Calculated properties

GePb2C2Sn (space group No. 156) by DFT-PBEsol => volume 21.1 Å³/atom
Zr3Ca4O10 (space group No. 139) by HISS => volume 13.9 Å³/atom